Simulation summary

1. gaseous Ti(C5Me5)(OMe)3⁻, doublet, anion of: trimethoxo(pentamethylcyclopentadienyl)titanium: ωB97X-D3(BJ) zero-point energy 9.423 eV